crystal; space group; functional; remark; alloy formation enthalpy from the Pm parent compounds HfZr2TiSi4 and NbZr2TiSi4 [meV per atom]
HfNbZr4Ti2Si8; Pm, no. 6; WC; doubtful: it includes the strain energy of another functional's geometry; -4.373